HfTa2 (Fd-3m)
functional: DFT (PBEsol)
cell volume per atom: 19.4 A^3/atom

AuCuHg2Si2 (F222), pressure: 15 GPa
functional: DFT (PBEsol)
cell volume per atom: 15.8 A^3/atom